WC predicts that cubic Co₂Si (space group Fm-3m) (remark: doubtful) has a spin polarisation near the Fermi level of -15.08 % and a largest spin moment on one atom of 0.168 μB. GGA-PBEsol gives Na3Ba2CaP2Sb (space group Amm2) (remark: doubtful) a mean electronic relative permittivity of 9.265 and a long-wavelength refractive index (mean over directions) of 3.044. PET-OMat-S (machine-learned potential) predicts that tetragonal TiIrRhCd (space group I-4m2) (at the lattice parameters of TiIrRhIn) has a lowest optical phonon at the zone centre (negative if imaginary) of 101.5 cm⁻¹. GGA-PBEsol predicts that Lu2Nb2S3O5 (space group P1) (remark: doubtful: the cell and its end members may not have kept one structure) has an energy of mixing from LuNbO4 and LuNbS4 in the C2/c structure of 112.1 meV/atom. GGA-PBEsol predicts that tetragonal Sc₂CoAg (space group P4/mmm) (at 6 GPa) has a volume of 16.1 Å³ per atom. GGA-PBEsol gives trigonal Ca₂CoO₃ (space group P-3m1) a transverse speed of sound in a polycrystal of 3.245 km/s and an elastic Debye temperature of 477.8 K. rSCAN predicts that tetragonal BaAu₂Ga₂ (space group I4/mmm) (+1.5% strain applied along the [001] axis) has a density of states within about 0.2 eV of the Fermi level of 0.530 states/eV per atom. PET-OMAD-S (machine-learned potential) gives orthorhombic CdSnAsSb (space group I2₁2₁2₁) a shear modulus (Hill average) of 20.59 GPa, a Young's modulus (Hill average) of 53.64 GPa, a Poisson's ratio (Hill average) of 0.303, a longitudinal speed of sound in a polycrystal of 3.564 km/s, a transverse speed of sound in a polycrystal of 1.896 km/s and an elastic Debye temperature of 200.8 K. GGA-PBEsol predicts that monoclinic HfSnO₄ (space group C2/c) (+0.75% isotropic strain within the (100) plane) has a theoretical smallest direct gap of 3.117 eV. GGA-PBEsol gives hexagonal LiMgBi (space group P6₃mc) a volume of 25.1 Å³ per atom. SevenNet-0+D3(BJ) (machine-learned potential) predicts that monoclinic Y₂O₃ (+2.25% [100] uniaxial strain, lateral dimensions fixed) has an energy relative to the unstrained cell of 3.692 meV/atom and a uniaxial stress, positive in tension of 3.726 GPa. SevenNet-l3i5 (machine-learned potential) predicts that ScHf3Zr2 (space group P-62m) has an energy of formation of -0.03 eV per atom. r²SCAN predicts that rhombohedral Ru₂Rh (space group R32) has a resistivity at 300 K of 10.9 μΩ cm. PET-OMat-S (machine-learned potential) gives tetragonal CoNiCd₂ (space group P4/mmm) a lowest optical phonon at the zone centre (negative if imaginary) of 99.68 cm⁻¹. GGA-PBEsol predicts that tetragonal Sc₆PtAuIn₄ (space group I4/mmm) has a density of states within about 0.4 eV of the Fermi level of 0.772 states/eV per atom. r2SCAN+D3(BJ) predicts that cubic ZnTiF₆ (space group Fm-3m) (remark: without LO-TO splitting) has a top optical phonon of 688 cm⁻¹. r²SCAN predicts that tetragonal Sc₂PdAg (space group P4/mmm) has a lowest optical phonon at the zone centre (negative if imaginary) of 86.61 cm⁻¹. r²SCAN predicts that corundum V₂O₃ (space group R-3c) (+2% biaxial strain in (11-20), no Poisson relaxation) (remark: doubtful; without LO-TO splitting) has a top optical phonon of 528 cm⁻¹. r²SCAN predicts that tetragonal Ba₂CrNbSO₅ (space group I4mm) (remark: not the ground state) has a density of 5.978 g/cm³, a mean distance to the nearest neighbour of 2.198 Å, a lattice constant a of 5.755 Å, a lattice constant c of 8.918 Å, a mean distance from O to its 2 nearest neighbours of 2.046 Å and a mean distance from S to its 2 nearest neighbours of 2.401 Å. GGA-PBEsol gives orthorhombic Mo₆B₃C (space group Amm2) (-0.5% isotropic strain within the (001) plane) a volume of 11.0 Å³ per atom. r²SCAN gives MgCdSeS (space group P1) an energy of formation of -1.12 eV per atom. rVV10 gives 1T-VTe₂ a density of states within about 0.2 eV of the Fermi level of 0.879 states/eV per atom, a mean Fermi velocity of 1.855 10⁵ m/s, a spin polarisation near the Fermi level of 74.14 % and a largest spin moment on one atom of 1.355 μB. HSE06 gives cubic YLaIrZn (space group F-43m) an elastic constant C44 of 22.86 GPa, a Poisson's ratio (Hill average) of 0.359, a longitudinal speed of sound in a polycrystal of 3.721 km/s, a transverse speed of sound in a polycrystal of 1.744 km/s and an elastic Debye temperature of 206.3 K. rev-vdW-DF2 predicts that h-BN (space group P63/mmc) has a lowest optical phonon at the zone centre (negative if imaginary) of 47.17 cm⁻¹ and a lattice thermal conductivity along the c axis at 300 K of 5.953 W/(m K). Experimentally, BN (P63/mmc) has a thermal conductivity of 2.9 W/(m K) (hexagonal (α-BN), along c).